First-principles data

crystal  case  theory  remark  result
otherwise H-saturated Si(110) surface  band of the Si-Si stretch of SiH3 bonded to Si (mixed with the Si-Si stretch of SiH2 bonded to two Si; motion of the slab's own bonds; one mode per cell) at the reacting site before the step Si2H5* → SiH* + SiH4(g) (at two bonded surface atoms (Si-Si2H5 and Si-H)), cell area 1.3 nm²  r2SCAN+rVV10  less sure, as it couples to atoms that were held  share of the named motion in the band 58 %
amorphous indium zinc oxide with an atomic In:Zn ratio of 1:1  O atom (neighbours Zn at 1.94 Å (which has 4 O), In at 2.13 Å (5 O), In at 2.24 Å (5 O), In at 2.24 Å (6 O)), quenched structure 6, no defects, broadening of 1 eV, energy axis shifted so the ZnO peak matches experiment  r2SCAN with half a core hole  not checked against measurements; a learned potential made the glass  peak cross-section of the O K-edge absorption (1st of 4 peaks) 1.20 Mb; peak cross-section of the O K-edge absorption (2nd of 4 peaks) 0.81 Mb; peak cross-section of the O K-edge absorption (3rd of 4 peaks) 0.78 Mb; peak cross-section of the O K-edge absorption (4th of 4 peaks) 0.43 Mb